* BeCo23O24 in P1: r²SCAN+U E_f -1.30 eV atom⁻¹
* ZrPtGe (11-22) in P-6m2: r2SCAN meta-GGA workfunction 4.09 eV